Calculated properties

Compound & Space group & Method & Heat of formation [eV atom⁻¹] & expt. \\
\hline
ordered Mg$_{0.5}$Hg$_{0.5}$SiN$_2$ & I$\bar{4}$ & r2SCAN & -0.84 & - \\
Cu$_{34}$Ga$_{11}$Al$_6$ & R3m & PBEsol & -0.15 & - \\
Ca$_3$MgIr$_4$Ge$_{12}$ & Pm$\bar{3}$n & r2SCAN & -0.44 & - \\
zincblende BP & F$\bar{4}$3m & HSE06 & -0.49 & formation enthalpy = -29 kcal/mol (cubic, 295 K, from violet phosphorus) \\
FeTi2N3 & P21/m & r2SCAN & -1.31 & - \\
Ca$_{16}$AuTi$_{15}$O$_{48}$ & P1 & r2SCANh & -3.30 & - \\
Mn$_2$Co$_3$Sb$_4$ & P4$_2$/m & r2SCAN & -0.08 & - \\
MgZrSb & P4/nmm & r2SCAN & -0.64 & - \\
Cu$_2$ZnMo$_2$O$_8$ & R3 & r2SCAN & -1.61 & - \\
Cs$_3$Mg$_2$ZnAs$_3$ & Pmmn & HSE06+D3 & -0.74 & - \\
Ag6Mo2O9 & R-3m & r2SCAN & -1.06 & - \\
YCo$_3$Ga$_2$ & Cmmm & r2SCAN & -0.29 & - \\
NaSc24Sb6N21 & P-31m, No. 162 & r2SCAN & -1.86 & - \\
YB$_3$O$_6$ & Cccm & r2SCAN+rVV10 & -2.91 & - \\
lacunar spinel GaNb$_4$Se$_8$ & - & r2SCAN & -0.97 & - \\
CsLiBa$_2$TiNb$_2$O$_{10}$ & C2/m & r2SCAN & -3.03 & - \\